Simulation summary

face-centered cubic Rh / PBEsol+DMFT / largest lasting moment of a d shell in the paramagnet: 0.124 μB / largest instantaneous moment of a d shell: 1.327 μB / mass enhancement of the quasiparticles: 1.226
CdHg₅S₄Te₂ [P3m1] / Stillinger-Weber (force field) (remark: without LO-TO splitting) / highest zone-center phonon: 356 cm⁻¹
Rb₂SrCd₂S₄ [C2/m], biaxially strained by +2% in the (001) plane / r²SCAN+D3(BJ) / energy relative to the unstrained cell: 4.724 meV/atom / mean in-plane stress, positive in tension: 1.301 GPa
CdPb₂As₂ [R-3m], at the lattice parameters of CdSn₂As₂ / HSE12s / calculated band gap: 0.00 eV